With optB88-vdW on rev-vdW-DF2 geometries, we obtain for an ordered monolayer of the carboxylic acid C12H24O3 (R-COOH → RCOO* + H*, R = 11-hydroxyundecyl, H* on a surface anion) on WO3(001) (monoclinic, clean surface) (remark: this kind of calculation missed its lab check; at one density or more, protons moved, so the layer isn't quite the equation's product) a grafting density that minimizes the energy per molecule (candidates 1.84 and 3.69) of 3.69 molecules/nm². With r2SCAN+rVV10 on rev-vdW-DF2 geometries, we obtain for an ordered monolayer of the phosphonic acid C11H25O4P (R-PO(OH)2 → RPO3H* + H*, R = 11-hydroxyundecyl, H* on a surface anion) on bare (0001) surface of α-Al2O3 (remark: this kind of calculation missed its lab check; at one density or more, protons moved, so the layer isn't quite the equation's product; at one density or more, includes a rearrangement of the surface) a packing density with the lowest energy per molecule among 2.56, 3.41 and 5.11 of 2.56 molecules/nm². With BEEF-vdW on rev-vdW-DF2 geometries, we obtain for an ordered monolayer of the amine C8H19N (R-NH2 → RNH2*, R = octyl) on bare Cu(111) (remark: this kind of calculation missed its lab check; at one density or more, not every molecule is bonded to the surface) a packing density with the lowest energy per molecule among 3.64, 4.55 and 5.21 of 5.21 molecules/nm². With BEEF-vdW on rev-vdW-DF2 geometries, we obtain for an ordered monolayer of the phosphonic acid C6H7O3P (R-PO(OH)2 → RPO3H* + ½ H2, R = phenyl) on Ru(0001) (clean surface) (remark: this kind of calculation missed its lab check) a packing density with the lowest energy per molecule among 3.17, 3.97 and 4.54 of 3.97 molecules/nm². With BEEF-vdW on rev-vdW-DF2 geometries, we obtain for an ordered monolayer of the amine C8H19N (R-NH2 → RNH2*, R = octyl) on bare Co(0001) (remark: this kind of calculation missed its lab check) a packing density with the lowest energy per molecule among 3.81, 4.76 and 5.44 of 4.76 molecules/nm². With BEEF-vdW on rev-vdW-DF2 geometries, we obtain for an ordered monolayer of the thiol C12H10S (R-SH → RS* + H*, R = biphenyl-4-yl, H* on a surface anion) on HfO2(001) (monoclinic, clean surface) (remark: this kind of calculation missed its lab check; at one density or more, includes a rearrangement of the surface) a grafting density that minimizes the energy per molecule (candidates 2.53 and 3.79) of 2.53 molecules/nm². With BEEF-vdW on rev-vdW-DF2 geometries, we obtain for an ordered monolayer of the phosphonic acid C10H6F17O3P (R-PO(OH)2 → RPO3H* + H*, R = 1H,1H,2H,2H-perfluorodecyl, H* on a surface anion) on bare Cu2O(111) surface (remark: this kind of calculation missed its lab check; a non-stoichiometric surface may be more stable; at one density or more, includes a rearrangement of the surface; at one density or more, a proton has passed between the heads, so the equation gives their average form; at one density or more, protons moved, so the layer isn't quite the equation's product) a packing density with the lowest energy per molecule among 1.61, 2.15 and 3.23 of 3.23 molecules/nm². Calculations on an ordered monolayer of the silanetriol C12H25F3O3Si (O-H* + R-Si(OH)3 → O-Si(OH)2R* + H2O, R = 12,12,12-trifluorododecyl) on (101) surface of α-cristobalite SiO2 with a single-silanol density of 4.9 nm⁻² with r2SCAN+rVV10 on rev-vdW-DF2 geometries (remark: this kind of calculation missed its lab check; the silanes aren't cross-linked) yield a grafting density that minimizes the energy per molecule (candidates 2.45 and 4.9) of 4.90 molecules/nm². With optB88-vdW on rev-vdW-DF2 geometries, we obtain for an ordered monolayer of the thiol C10H5F17S (R-SH → RS* + ½ H2, R = 1H,1H,2H,2H-perfluorodecyl) on Mo(110) (clean surface) (remark: this kind of calculation missed its lab check) a packing density with the lowest energy per molecule among 2.38, 2.86 and 3.58 of 2.86 molecules/nm². With r2SCAN+rVV10 on rev-vdW-DF2 geometries, we obtain for an ordered monolayer of the carboxylic acid C5H10O2 (R-COOH → RCOO* + H*, R = butyl, H* on a surface anion) on pristine anatase TiO2(101) (remark: this kind of calculation missed its lab check; at one density or more, protons moved, so the layer isn't quite the equation's product) a packing density with the lowest energy per molecule among 2.58, 3.45 and 5.17 of 2.58 molecules/nm². Calculations on an ordered monolayer of the carboxylic acid C13H26O2 (R-COOH → RCOO* + ½ H2, R = dodecyl) on bare TiN(100) with BEEF-vdW on rev-vdW-DF2 geometries (remark: this kind of calculation missed its lab check) yield a packing density with the lowest energy per molecule among 3.2, 3.74 and 4.48 of 4.48 molecules/nm². Calculations on an ordered monolayer of the amine C18H39N (R-NH2 → RNH2*, R = octadecyl) on W(110) (clean surface) with BEEF-vdW on rev-vdW-DF2 geometries (remark: this kind of calculation missed its lab check) yield a packing density with the lowest energy per molecule among 3.54, 4.04 and 4.72 of 4.72 molecules/nm². With BEEF-vdW on rev-vdW-DF2 geometries, we obtain for an ordered monolayer of the phosphonic acid C12H27O3P (R-PO(OH)2 → RPO3H* + ½ H2, R = dodecyl) on Ta(110) (clean surface) (remark: this kind of calculation missed its lab check) a packing density with the lowest energy per molecule among 3.72, 4.35 and 5.21 of 4.35 molecules/nm². With BEEF-vdW on rev-vdW-DF2 geometries, we obtain for an ordered monolayer of the amine C8H19N (R-NH2 → RNH2*, R = octyl) on ZrO2(-111) (monoclinic, clean surface) (remark: this kind of calculation missed its lab check) a grafting density that minimizes the energy per molecule (candidates 2.25 and 4.51) of 2.25 molecules/nm².